## Rb4PdPtC4 (C2/m)
DFT-PBEsol results
minimum distance between any two atoms: 1.274 Å

## Co6PdPtSi8 (R3)
SevenNet-0 (machine-learned potential) results
Voigt–Reuss–Hill shear modulus: 61.50 GPa
modulus of elasticity (Hill average): 167.1 GPa
c11: 272.8 GPa
c12: 157.3 GPa
c13: 157.8 GPa
c33: 284.1 GPa

## InGa2Se2S (Cm)
PBE0@PBE results
calculated min. direct gap: 2.134 eV

## TiMoS4 (Cm), two-dimensional (2D) nanosheet, 2 monolayers
PBE+D3(BJ) results
mean nearest-neighbour (NN) spacing: 2.401 Å
thickness d from the bottommost to the topmost atom: 8.937 Å
mean layer spacing: 5.846 Å